Computed values

Within r²SCAN, ScRhGe [Pnma] is found to have a density of 7.34 g cm⁻³, a formation energy ΔE_cp relative to the most competing phases of -61 meV per atom, a cohesive energy of 5.50 eV atom⁻¹ and a DOS(E_F) of 0.34 per eV per atom.
The (100) surface of La3MgO [Pm-3m] was studied in r2SCAN+rVV10, where its surface energy γ equals 1.0 J m-2.
Within HSE, BeBCN3 [P63/m, no. 176] is found to have a calculated band gap of 3.2 eV.
The (10-2) surface of Ti9O2N8 [C2/m] was studied in r²SCAN, where its surface energy γ equals 1.4 J m-2.